| Formula | Space group | Theory | Remark | Energy relative to the composition-weighted average of Ag$_{3}$In and Au$_{3}$In in their I4/mmm forms [meV atom⁻¹] |
|---|---|---|---|---|
| AgAu5In2 | C2 | MACE-MPA-0 (machine-learned potential) | doubtful: the cell and its end members may not have kept one structure | -17.58 |